r²SCAN run on K2Be3SiAs4 (space group C222) finished: E_g (r2SCAN, no SOC) = 1.23 eV
r²SCAN run on K3TcO2(CN)4 (space group P-1, no. 2) finished: E_g (r2SCAN, no SOC) = 2.59 eV
r²SCAN run on zinc aluminum sulfide ZnAl2S4 (space group P-42m, no. 111) finished: E_g (r2SCAN, no SOC) = 3.49 eV; vs lab value: ZnAl2S4 (spinel, Fd-3m): band gap 3.42 eV
r²SCAN run on La5O2NS4 (space group C2/m, no. 12) finished: E_g (r2SCAN, no SOC) = 1.71 eV
r²SCAN run on FeAsP (space group Pmn21, no. 31) finished: E_g (r2SCAN, no SOC) = 0.58 eV
r²SCAN run on PON (space group P32) finished: E_g (r2SCAN, no SOC) = 6.19 eV
r²SCAN run on C4H10N4Si (space group P21, no. 4) finished: E_g (r2SCAN, no SOC) = 5.58 eV
r²SCAN run on LiIO4 (space group P21/c, no. 14) finished: E_g (r2SCAN, no SOC) = 2.91 eV
r²SCAN run on LaLuS3 (space group Cmcm) finished: E_g (r2SCAN, no SOC) = 1.07 eV
r²SCAN run on magnesium nickel platinum oxide MgNiPt2O6 (space group Cmmm, no. 65) finished: E_g (r2SCAN, no SOC) = 0.86 eV
r²SCAN run on Ba7Zr(BO3)6 (space group R-3, no. 148) finished: E_g (r2SCAN, no SOC) = 4.57 eV
r²SCAN run on Mg2TeO5 (space group C2/c, no. 15) finished: E_g (r2SCAN, no SOC) = 3.27 eV